Calculated properties

GaZr2 (I4/mcm, No. 140), structure optimized with r2SCAN by LAK → ballistic conductance per area (across the (001) plane) 0.658 ×10¹⁵ S/m², ballistic conductance per area (across the (100) plane) 0.513 ×10¹⁵ S/m², ballistic conductance per area (across the (110) plane) 0.504 ×10¹⁵ S/m², ballistic conductance per area (across the (101) plane) 0.673 ×10¹⁵ S/m², ballistic conductance per area (across the (111) plane) 0.638 ×10¹⁵ S/m²
gaseous RuCpH, name: (cyclopentadienyl)hydridoruthenium by CCSD(T)//ωB97X-D3(BJ) (remark: not checked against measurements; a ground state's spin is unsure) → adiabatic electron affinity 0.54 eV, anion vertical detachment energy 0.71 eV
clean TiN(100), inhibitor layer of butylphosphonic acid (bound by BuPO3H2 → PC4H10O3* + ½ H2), 0.6 molecules per nm² in a 1.78 nm² surface cell by r2SCAN+rVV10 (remark: its electronic state is in doubt) → mean length of the O-Ti bonds to the surface 2.08 Å, mean Bader charge of a molecule's largest adsorbed fragment -0.78 e, change in the cell's dipole moment from the uninhibited surface (positive if its positive end points outward) -0.03 e Å
H2O adsorbed on F-terminated Si(100)-(2×1) with one F per dimer atom, molecular adsorption, coverage 0.85 nm⁻² by RPA+rSE@PBEsol//r2SCAN+rVV10 (remark: not checked against measurements) → adsorption energy (negative if bound) -0.58 eV
gas-phase DEA reaction BBrI + e⁻ → BBr + I⁻ by CCSD(T)//ωB97X-D3(BJ) (remark: not checked against measurements) → thermochemical threshold energy at 0 K -1.13 eV
the reaction SiCH3* → CH3* + Si* on Co/Si-terminated CoSi(100) precovered with 7.7 O per nm², 1.17 nm² cell by RPBE//rev-vdW-DF2 (remark: not checked against measurements; the surface itself rearranges; the layer rearranges into a lower form than its reference; the layer has a lower arrangement that the search missed) → reaction energy (each species adsorbed separately) 0.42 eV
antifluorite Ir2P by HSE (remark: not checked against measurements; the lattice has imaginary phonons at 295 K in one or more functionals) → ballistic conductance per area (across the (001) plane) 0.782 ×10¹⁵ S/m², ballistic conductance per area (across the (110) plane) 0.808 ×10¹⁵ S/m², ballistic conductance per area (across the (111) plane) 0.827 ×10¹⁵ S/m², ballistic conductance per area (mean over all planes) 0.805 ×10¹⁵ S/m²
HfIrGe (Pnma), r2SCAN structure, axes b < a < c by r²SCAN → ballistic conductance per area (across the (111) plane) 0.385 ×10¹⁵ S/m²
non-crystalline SiO2 with 4.1 surface OH per nm², reaction O-Si(nPr)(OMe)2* + H2O → O-Si(nPr)(OH)(OMe)* + MeOH (co-reactant's ligand exchange; following O-H* + Si(nPr)(OMe)3 → O-Si(nPr)(OMe)2* + MeOH; the grafted Si is bonded to one O of the surface), 1.45 nm² surface cell by r2SCAN+rVV10 (remark: one patch of a glass that a learned potential made) → Si-O distance at the transition state (a bond that the reaction forms) 1.85 Å, H-O distance at the transition state (a bond that the reaction forms, shorter of two) 1.03 Å, H-O distance at the transition state (a bond that the reaction forms, longer of two) 1.16 Å, O-H distance at the transition state (a bond that the reaction breaks, shorter of two) 1.24 Å, O-H distance at the transition state (a bond that the reaction breaks, longer of two) 1.47 Å, Si-O distance at the transition state (a bond that the reaction breaks) 1.82 Å
gaseous BH(OH), name: hydrido(hydroxo)boron by ωB97M-V//ωB97X-D3(BJ) → B 2p share of the orbital emptied by vertical ionization 52 %, B 2s share of the orbital emptied by vertical ionization 23 %, O 2p share of the orbital emptied by vertical ionization 10 %, H 1s share of the orbital emptied by vertical ionization 6 %, share of the orbital emptied by vertical ionization that lies outside the free atoms' occupied shells 9 %, root-mean-square radius of the orbital emptied by vertical ionization 1.4 Å
one Rh atom on free-standing monolayer 1H-WS2 with two neighbouring empty S columns, where it lands by r2SCAN+rVV10 → Bader charge of Rh -0.15 e, Hirshfeld moment of Rh 0.76 μB, net spin moment 1 μB, shortest Rh-W distance 2.49 Å
isolated slab with 7 metal-atom layers built from bulk P21/c ZrO2 in the (101) orientation, pristine surface by HSE06 on r2SCAN+rVV10 geometries (remark: this method missed its lab check; the k-mesh can miss a band edge) → ionisation energy (from the bulk band edge, mean of both faces) 6.88 eV
amorphous InGaZnO4 of low density (4.75 g/cm³), Ga atom (bonded to 4 O; 3.63 Å from the defect) at an O vacancy (charge +2; the missing O was bonded to 2 In and 1 Ga; nearest metals Ga at 1.7 Å, In at 2.5 Å, In at 2.7 Å, Zn at 3.1 Å and In at 3.4 Å) by r²SCAN (remark: not checked against measurements; a learned potential made the glass; without the cell's charged background, about 0.2 eV higher per unit of positive charge; with the core hole its sign may differ) → initial-state Ga 1s binding-energy shift (relative to its element's mean in the defect-free film) 0.64 eV, initial-state Ga 1s binding-energy shift (relative to the same atom without the defect) 0.27 eV
β-Si3N4 (P63/m), Au on Si's site, charge -3, Au relaxed off the site, no free-carrier scattering, 1e20 defects/cm³ by r2SCAN + T-matrix and Boltzmann transport (remark: this method missed its lab check on dopants that give free carriers; this method makes the pure crystal's conductivity far too high) → mean phonon-defect scattering rate from the mass change alone (2 THz) 8.1 ns⁻¹, mean phonon-defect scattering rate from the mass change alone (3 THz) 120 ns⁻¹, mean phonon-defect scattering rate from the mass change alone (4 THz) 450 ns⁻¹, mean phonon-defect scattering rate from the mass change alone (6 THz) 140 ns⁻¹, mean phonon-defect scattering rate from the mass change alone (8 THz) 83 ns⁻¹, mean phonon-defect scattering rate from the mass change alone (12 THz) 71 ns⁻¹
gas-phase ion-pair process e⁻ + HfCl(OH)3 → HfCl(OH)2⁺ + OH⁻ + e⁻ by CCSD(T)//ωB97X-D3(BJ) (remark: not checked against measurements) → thermochemical threshold energy at 0 K 10.85 eV
IM2 along the aqueous-phase pathway for Si–N bond breaking by the OH⁻ anion in the Si(NH2)3-NHSi(NH2)3 cluster model of silicon nitride, 3 further explicit waters, etchant at 1 mol/L, associative path; at this point: adduct by B3LYP-D4/C-PCM → Si-N distance (bond to the leaving group) 1.760 Å, Si-O distance (new bond) 1.742 Å, angle between the new bond and the bond to the leaving group 96 degrees
wurtzite GaN (P63mc, No. 186), silicon-for-nitrogen substitution by r²SCAN (remark: may be far off, from a poor partition) → Bader charge of the Si atom (defect charge +5) 1.77 e, Bader charge of the Si atom (defect charge +2) -0.11 e, Bader charge of the Si atom (defect charge +1) -0.24 e, Bader charge of the Si atom (defect charge 0) -0.28 e, Bader charge of the Si atom (defect charge -1) 0.25 e
formation of [WO2(C2H4O2)(OH)2(H2O)] and H2O from [WO2(OH)2(H2O)2] and C2H4O2 in aqueous solution, ligand, in any protonation state: acetate by ωB97M-V/SMD//B3LYP-D4 with 12 explicit outer waters plus a DLPNO-CCSD(T) correction found without them (remark: not checked against measurements, and ωB97M-V/SMD's mean absolute error on binding constants is 1.8 log units) → log10 of the equilibrium constant at 25 °C -1.7
an isolated pair of neutral Ga and W atoms, lowest electronic state found, head-on collision, by centre-of-mass energy by scalar-relativistic LDA (remark: not checked against measurements) → distance of closest approach (at 300 eV) 0.879 Å, distance of closest approach (at 1000 eV) 0.659 Å, distance of closest approach (at 3000 eV) 0.4846 Å
gaseous CuCl(CO), name: carbonylchlorocopper by binary-encounter-Bethe (BEB) theory on Hartree-Fock orbitals with an ωB97M-V threshold (remark: not checked against measurements; Hartree-Fock's electronic state may differ from DFT's) → total electron-impact ionization cross section at 12 eV 0.517 Å², total electron-impact ionization cross section at 15 eV 1.46 Å², total electron-impact ionization cross section at 20 eV 2.96 Å², total electron-impact ionization cross section at 30 eV 5.40 Å², total electron-impact ionization cross section at 50 eV 7.73 Å², total electron-impact ionization cross section at 70 eV 8.48 Å²
interstitial C in the coincidence interface between Ta-terminated WC-type TaN(0001) and Si-terminated CoSi2(111), 0.86 nm² of interface per solute atom, surface cell ratio 7:12, relative rotation 10.9°, residual TaN strain -2.2% / -2.2% by RPBE (remark: the same calculation in r2SCAN missed its lab check; an idealized interface, with no sites tried inside the TaN; the conductor would break within itself first) → Rice-Wang change in the work of separation per solute atom (negative if embrittling) (solute on the TaN fracture surface) -0.87 eV
4H-CSi, iron-for-silicon substitution, 4H polytype, hexagonal silicon site, q = -1, 5 unpaired spins, without phonon-carrier scattering, defect density 1e20 cm⁻³, orientation-averaged by r2SCAN + T-matrix and Boltzmann transport (remark: this method missed its lab check on dopants that give free carriers; the defect's scattering is probably a little low; leaves out scattering by the defect's spin or reorientation) → reduction of the lattice thermal conductivity at 300 K 47 %, added thermal resistivity at 300 K 2.0 m K/kW
gaseous AlMe2(NiPr2), name: (diisopropylamido)dimethylaluminium by B2GP-PLYP-D3(BJ)//ωB97X-D3(BJ) (remark: not checked against measurements) → adiabatic ionization energy 7.23 eV
NiI2_ads → NiI_ads + I_ads on silicon-terminated NiSi2(111) by optB88-vdW//rev-vdW-DF2 (remark: this method puts whole depositions too far uphill) → reaction energy (each species adsorbed separately) -0.36 eV